DFT results

When a C atom (in CH2O; bonded to 2 H and O, and to C of the surface) of reacted HCHO (turned into C2H5O (with CH3 from the slab, on Si)) on α-cristobalite SiO2(101) with 2.4 OSiMe3 and 2.4 OH per nm² (coverage 0.61 per nm²) is calculated with r2SCAN ΔSCF on r2SCAN+rVV10 geometries (remark: not checked against measurements; one of several forms of this termination; other products may be lower), the C 1s binding energy shift relative to C bonded to 2 H and O in gas-phase HCHO is -3.18 eV, the ground-state (initial-state) contribution to the C 1s CLS relative to C bonded to 2 H and O in gas-phase HCHO is -1.28 eV and the screening (final-state) component of the C 1s XPS shift relative to C bonded to 2 H and O in free HCHO molecules is -1.90 eV.

When a C atom (bonded to H and 2 O) of intact adsorbed HCOOH on chlorine-terminated monoclinic HfO₂(-111) (2.3 terminal Cl/nm², 6.9 bridging Cl/nm²) (coverage 0.76 per nm²) is calculated with HSE06 ΔSCF on r2SCAN+rVV10 geometries (remark: not checked against measurements; less sure, as electrons probably drifted into a level that the hole pulls down), the C 1s core-level binding energy shift ΔE_B referenced to C coordinated by H and 2 O in the free HCOOH molecule is -0.21 eV.